{"formula": "hydroxylated α-cristobalite SiO₂(101) (single silanols, 4.9 OH/nm²)", "case": "reaction O-SiH2I* + H2O2 → O-SiHI(OH)* + H2O (oxidant's insertion; following O-H* + SiH2I2 → O-SiH2I* + HI; the grafted Si is bonded to one O of the surface), computational cell spanning 1.63 nm^2", "xc": "HSE06-D3(BJ)//r2SCAN+rVV10", "remark": "not checked against measurements", "adsorption energy E_ads of the reactant (negative = exothermic) [eV]": -0.68}